Computed values

Within PBEsol on HSE06 geometries, a Sn<sub>Hf</sub>-N<sub>i</sub> pair in baddeleyite-type HfO<sub>2</sub> (charge +2, spin 1/2, about C1 symmetry, nucleus: Hf with 7 O at 2.02 to 2.26 Å and 1 N at 2.94 Å, 2.94 Å from the atom with the most spin) (remark: the isotropic part lacks core polarization) is found to have an isotropic ¹⁷⁷Hf hyperfine coupling a of 28.8 MHz and an axial ¹⁷⁷Hf hyperfine coupling b (A∥ = a + 2b) of 1.80 MHz.